Simulation summary

Within r²SCAN+rVV10, tetraisopropoxohafnium adsorbed on a full inhibitor layer of butanethiol (bound by BuSH → C4H9* + S* + ½ H2; 2.7 per nm²), less one molecule per cell, on clean (110) surface of tungsten (1.48 nm² surface unit cell) (remark: not checked against measurements) is found to have an energy change on adsorption of the intact molecule (negative if bound) of -2.14 eV.
Butanal adsorbed on SiOCH, modeled as methylated amorphous SiO2 with 2.8 Si-CH3 and 1.4 OH per nm² (1.45 nm² surface unit cell) was studied in optB88-vdW//r²SCAN+rVV10 (remark: not checked against measurements; one patch of a glass that a learned potential made; the slab may have a lower form), where its energy change on adsorption of the intact molecule (negative if bound) equals -1.00 eV.
Tricarbonyl(2,3-dimethylbutadiene)ruthenium adsorbed on a full inhibitor layer of ethanol (bound by EtOH → C2H5O* + ½ H2; 5.7 per nm²), less one molecule per cell, on bare Ru(0001) (1.57 nm² cell) was studied in optB88-vdW//r²SCAN+rVV10 (remark: not checked against measurements; it binds more strongly between the inhibitors), where its energy change on adsorption of the intact molecule (negative if bound) equals -0.54 eV.
(cyclopentadienyl)tris(dimethylamido)hafnium adsorbed on a full inhibitor layer of trichloro(propyl)silane (bound by Si(nPr)Cl3 + H* → SiC3H7Cl2* + HCl; 2.6 per nm²), less one molecule per cell, on NH2/NH-terminated amorphous Si3N4 (4.3 NH2/nm², 4.3 NH/nm²) (1.16 nm² surface unit cell) was studied in rev-vdW-DF2//r²SCAN+rVV10 (remark: not checked against measurements; one patch of a glass that a learned potential made; the slab has a lower form), where its energy change on adsorption of the intact molecule (negative if bound) equals -0.67 eV.